Computed values

formula & symmetry & system & theory & remark & result \\
\hline
Al5 Mg7 Sr1 & Cm, #8 & neutral interstitial He (Heᵢ), 26-atom supercell, elemental reference states & OFR2 & doubtful: it includes the strain energy of another functional's geometry & defect formation enthalpy ΔHf 1.8 eV \\
AcCuTeO6 & P312 & neutral Ac interstitial, 27-atom cell & HSE06 & - & largest displacement magnitude among host-lattice atoms 2.414 Å \\
Ga4 Y3 Zn2 & C2/m, #12 & - & PBEsol & - & D(E) averaged from about 0.4 eV below to about 0.4 eV above EF 0.507 states/eV per atom \\
cesium diuranate (Cs₂U₂O₇) & C2/m, #12 & neutral O vacancy defect (Vac(O)) (3-fold site), 33-atom supercell, elemental reference states & MACE-MPA-0+D3(BJ) (machine-learned potential) & - & defect formation enthalpy ΔHf 4.4 eV \\
Nb1 Ru6 Ti5 & Immm, #71 & - & PBEsol & - & cell volume per atom 14 Å³ per atom \\
Cs1 Na2 Rb1 S2 & P4mm, #99 & neutral Na vacancy defect (Vac(Na)), supercell size: 48 atoms & HSE06 & - & highest spin magnetic moment among all atomic sites 0.203 μ_B \\
Ca5 H1 Sn3 & Fmmm, #69 & Sr dopant on a Ca site (Sr(Ca)) (4-fold site), 1 in every 20 substituted & r2SCAN & - & substitutional energy 0.2 eV \\
Cd1 Ga2 Ge1 O6 & C2/c, #15 & - & PBEsol & - & ΔEf -1.7 eV/atom \\
Ca2 Cl5 Rb1(100) slab & Immm, #71 & 10.5 Å thick film & HSE06 & - & computed lowest direct band-gap energy E_dir 5.429 eV \\
Ba1 In2 P2 & C2/m, #12 & - & PBEsol & - & Voigt–Reuss–Hill shear modulus 33.18 GPa; Hill Young's modulus EH 82.46 GPa; polycrystalline Poisson's ratio ν (Hill average) 0.243; isotropic aggregate VP 4.322 km/s; transverse sound velocity vt of the polycrystalline aggregate 2.520 km/s; Debye temperature from elastic wave velocities 276.5 K \\
Co12 Hf2 Si7 & P-6, #174 & neutral Co vacancy defect (Vac(Co)) (9-fold site), supercell size: 42 atoms & r2SCAN & doubtful: the cells may be in different spin or electronic states, so their differences needn't come from the stated change & average outward movement of the atoms coordinating the defect site -0.032 Å; largest displacement magnitude among host-lattice atoms 0.197 Å \\
KNaTc2Cl12 & R-3m & - & r2SCAN & - & D(E) averaged from about 0.4 eV below to about 0.4 eV above EF 0.867 states/eV per atom \\